As2In3P (11-20) surface (space group #156), film thickness 6.5 Å; PET-MAD-S 1.6 (machine-learned potential); surface energy γ: 0.66 J m⁻²
WC-type NNb (11-20) surface, film thickness 5.9 Å; PBEsol (remark: doubtful: it includes the strain energy of another functional's geometry); surface energy γ: 3.13 J m⁻²
ordered Zr0.25Ti0.75N (010) surface (space group #12), film thickness 6.1 Å; LDA (remark: doubtful: it includes the strain energy of another functional's geometry); surface energy γ: 3.16 J m⁻²
W2CoB2 (space group Immm), (100) surface, 9.5 Å film; RPBE (remark: doubtful: it includes the strain energy of another functional's geometry); surface energy γ: 3.77 J m⁻²
AgMg (11-20) surface (space group #166), film thickness 7.5 Å; BLYP (remark: doubtful: it includes the strain energy of another functional's geometry); surface energy γ: 0.56 J m⁻²
cotunnite-type O2Zr (001) surface (space group #62), film thickness 6.5 Å; PBEsol; surface energy γ: 1.09 J m⁻²; vs lab value: O2Zr (monoclinic, P21/c): mean surface energy = 3.4 J/m² (surface enthalpy, anhydrous surface, averaged over facets, calorimetry on nanoparticles)
face-centered cubic Co (110) surface, film thickness 5.0 Å; CHGNet 0.3.0 (machine-learned potential); surface energy γ: 1.74 J m⁻²; vs lab value: Co (Fm-3m): mean surface energy = 1.95 J/m² (solid at melting point)
O3-type CrNaS2 (11-20) surface, film thickness 5.3 Å; r2SCAN; surface energy γ: 1.08 J m⁻²
In4K (100) surface (space group #139), film thickness 4.9 Å; r2SCAN+D3(BJ) (remark: doubtful: it includes the strain energy of another functional's geometry); surface energy γ: 0.55 J m⁻²
NTi (001) surface, film thickness 8.5 Å; PBE; surface energy γ: 1.30 J m⁻²
Ti2N2O (space group Cmc21), (010) surface, 6.1 Å film; PBE; surface energy γ: 1.31 J m⁻²
antiferrodistortive O3SrTi (100) surface, film thickness 11.1 Å; r2SCAN+D3(BJ)-ATM; surface energy γ: 1.36 J m⁻²
beta-Lu2O7Si2 (110) surface, film thickness 5.3 Å; MACE-MPA-0+D3(BJ) (machine-learned potential); surface energy γ: 1.42 J m⁻²
AlRh3 (0001) surface (space group #194), film thickness 8.6 Å; LDA (remark: doubtful: it includes the strain energy of another functional's geometry); surface energy γ: 2.43 J m⁻²
tetragonal CuZr2 (110) surface, film thickness 11.3 Å; MACE-MPA-0 (machine-learned potential); surface energy γ: 1.58 J m⁻²
ordered NbAs0.5P0.5 (010) surface (space group #44), film thickness 11.9 Å; WC (remark: doubtful: it includes the strain energy of another functional's geometry); surface energy γ: 2.76 J m⁻²